Task: estimate the r2SCAN result for MnFeRuSb (F-43m).
Answer: magnetic moment 0.00 μB/atom

Q: What does r2SCAN give for Mo4NiSiB2 (I4/mcm)?
A: The magnetic moment is 0.00 μB/atom.

Q: What does PBE give for molybdenum osmium arsenide (Mo6OsAs) (Pm-3)?
A: The magnetic moment is 0.00 μB/atom.

Task: estimate the r²SCAN+rVV10 result for NaLiWCl6 (Pmmm).
Answer: magnetic moment 0.00 μB/atom